Computed values

When the band of the Al-O stretch of OH bonded to two Al (mixed with the bend of OH bonded to two Al; the lower in wavenumber of 2 such; one mode per cell) at the reacting site after the step O-H* + Hf(MeCp)2Me(OMe) → O-Hf(MeCp)2(OMe)* + CH4 on hydroxylated α-Al2O3(0001), with 15.3 bridging OH per nm² (1.4 nm² cell) is calculated with PBEsol (remark: such values missed their lab check in r2SCAN+rVV10; the product may have lower forms; less sure, as it couples to atoms that were held), the harmonic vibrational frequency is 613 cm^-1.
We ran r2SCAN-D4/SMD//B3LYP-D4 on the reaction of H2O2 with InF2(H2O)–OIn(OH)2(H2O) (model compound for In2O3) in water that cleaves the In–O linkage but not the reagent's O–O bond (3 further explicit waters, etchant at 1 mol/L, a path on which the metal first binds the new group) (remark: this method missed its lab check; in ωB97M-V/SMD it lies below a neighboring minimum, so is no barrier from that side; includes the metal's uptake of water; the metal may hold too few waters; forms with a further bridge, which can be much lower, were left out) and found that its TS2 free energy referenced to the free reactants (H-transfer step, T = 25 °C) is -90.7 kJ/mol.
When an O-vacancy complex with 2 N in place of 2 neighboring O, near the interface between amorphous Al2O3 and the amorphous SiO2 beneath it (0.6 Å into the amorphous Al2O3 from interface 1) is calculated with r2SCAN (remark: one site in one model; includes a wider rearrangement of the stack; not checked against measurements), the passivation reaction energy (negative if exothermic) exchanging atoms with N2 molecules and O2 molecules, Fermi level at mid-gap of amorphous Al2O3 is 6.73 eV.
When an O vacancy with added 2 H near the interface of monoclinic HfO2(001) on amorphous SiO2 (0.7 Å into the monoclinic HfO2 from interface 1) is calculated with HSE06 (remark: one site in one model; the passivant doesn't stay bonded at the defect; its depth differs with its charge; this method missed its lab check), the isotropic 177Hf hyperfine parameter at the most spin-polarized atom in charge state +3 is 305.1 MHz.
We ran r2SCAN-D4//ωB97X-D3(BJ) on the reaction of SiCl(CH3)3 with PH3 to form CH3Si(CH3)2PH2 and HCl in the gas phase (remark: the same calculation in ωB97M-V missed its lab check on activation energies) and found that its relative enthalpy ΔH of the singlet TS in step 2 of 2 at 298 K (separated reactants as zero) is 136.1 kJ/mol.
When the gas-phase reaction Al(CH3)3 + SiCl(OSiH3)3 → Al(CH3)2Cl + Si(CH3)(OSiH3)3 (second reactant: a molecular model of a chloride; surface modeled: silica) is calculated with transition-state theory with Eckart tunneling on PBE0-D3(BJ)//ωB97X-D3(BJ) (remark: not checked against measurements), the decadic logarithm of the reaction rate constant in cm³ per molecule per second at 100 °C in the high-pressure limit is -26.3, the decadic logarithm of the reaction rate constant in cm³ per molecule per second at 200 °C in the high-pressure limit is -24.2, the decadic logarithm of the reaction rate constant in cm³ per molecule per second at 300 °C in the high-pressure limit is -22.7 and the decadic logarithm of the reaction rate constant in cm³ per molecule per second at 400 °C in the high-pressure limit is -21.6.
We ran r2SCAN+rVV10 on P21/c Hf0.5Zr0.5O2 co-doped with 6.25% Al and 3.12% Ti on the cation sublattice, charge-compensated by vacancies on 1.56% of O sites (stress-free, one quasi-random Zr15Hf14Al2TiO63 cell) and found that its effective number of nearest neighbors of Al is 5.3, its mean bond length around Al is 1.923 Å, its effective number of nearest neighbors of Hf is 6.6, its mean bond length around Hf is 2.118 Å, its effective number of nearest neighbors of Zr is 6.5 and its mean bond length around Zr is 2.128 Å.
When the V_Ni–F complex in cubic NiSi2 (nickel disilicide) [Fm-3m] (F next to 2 Si, one Si atom moved from its own site to a site of Ni) is calculated with RPBE on rescaled r2SCAN geometries (remark: not checked against measurements), the vacancy trapping energy of interstitial fluorine neglecting zero-point energy (positive when trapping is favorable) is 0.81 eV and the E_b(F–vacancy) for interstitial F (positive = bound, incl. r²SCAN ZPE) is 0.79 eV.